* Ba2Cu3Au in Fmmm: r²SCAN Ba 5d partial density of states at the Fermi level per eV per Ba atom 0.55, Cu 3d partial density of states at the Fermi level per eV per Cu atom 0.051, Au 5d partial density of states at the Fermi level per eV per Au atom 0.038
* HfZrMnRu in P4mm: r²SCAN Hf 5d partial density of states at the Fermi level per eV per Hf atom 0.56, Zr 4d partial density of states at the Fermi level per eV per Zr atom 0.58, Mn 3d partial density of states at the Fermi level per eV per Mn atom 0.88, Ru 4d partial density of states at the Fermi level per eV per Ru atom 0.42
* anti-Th3P4-type La₄Bi₃: r2SCAN+rVV10 La 5d partial density of states at the Fermi level per eV per La atom 0.99, La 4f partial density of states at the Fermi level per eV per La atom 0.078, Bi 6s partial density of states at the Fermi level per eV per Bi atom 0.007, Bi 6p partial density of states at the Fermi level per eV per Bi atom 0.071
* ZnP₃O₉ in Cc: r²SCAN Zn 3d partial density of states at the Fermi level per eV per Zn atom 0.23, P 3p partial density of states at the Fermi level per eV per P atom 0.012, O 2p partial density of states at the Fermi level per eV per O atom 0.36
* BaSrAuGeSi₂ in Fmmm: r²SCAN Ba 5d partial density of states at the Fermi level per eV per Ba atom 0.15, Sr 4d partial density of states at the Fermi level per eV per Sr atom 0.16, Au 5d partial density of states at the Fermi level per eV per Au atom 0.024, Ge 4s partial density of states at the Fermi level per eV per Ge atom 0.002, Ge 4p partial density of states at the Fermi level per eV per Ge atom 0.10, Si 3p partial density of states at the Fermi level per eV per Si atom 0.13
* Mg₈IrAg₂ in Immm: r²SCAN Ir 5d partial density of states at the Fermi level per eV per Ir atom 0.41, Ag 4d partial density of states at the Fermi level per eV per Ag atom 0.022
* Mg8Pt2Cu in C2/m: r²SCAN Pt 5d partial density of states at the Fermi level per eV per Pt atom 0.13, Cu 3d partial density of states at the Fermi level per eV per Cu atom 0.049
* HfZrCo₂Ir₂Zn₂ in P4̄m2: r²SCAN Hf 5d partial density of states at the Fermi level per eV per Hf atom 0.34, Zr 4d partial density of states at the Fermi level per eV per Zr atom 0.33, Co 3d partial density of states at the Fermi level per eV per Co atom 0.36, Ir 5d partial density of states at the Fermi level per eV per Ir atom 0.22, Zn 3d partial density of states at the Fermi level per eV per Zn atom 0.010
* Au₈Ga₂Ge in C2/m: r²SCAN Au 5d partial density of states at the Fermi level per eV per Au atom 0.079, Ga 4s partial density of states at the Fermi level per eV per Ga atom 0.11, Ga 4p partial density of states at the Fermi level per eV per Ga atom 0.31, Ge 4s partial density of states at the Fermi level per eV per Ge atom 0.13, Ge 4p partial density of states at the Fermi level per eV per Ge atom 0.29
* YbRhGe in Pnma: r²SCAN Yb 5d partial density of states at the Fermi level per eV per Yb atom 0.37, Yb 4f partial density of states at the Fermi level per eV per Yb atom 1.86, Rh 4d partial density of states at the Fermi level per eV per Rh atom 0.44, Ge 4s partial density of states at the Fermi level per eV per Ge atom 0.021, Ge 4p partial density of states at the Fermi level per eV per Ge atom 0.42
* MgCu₈Sn₃ in P3m1: r²SCAN Cu 3d partial density of states at the Fermi level per eV per Cu atom 0.075, Sn 5s partial density of states at the Fermi level per eV per Sn atom 0.12, Sn 5p partial density of states at the Fermi level per eV per Sn atom 0.36
* Sr3Mg3Ag2 in Pnma: r²SCAN Sr 4d partial density of states at the Fermi level per eV per Sr atom 0.93, Ag 4d partial density of states at the Fermi level per eV per Ag atom 0.031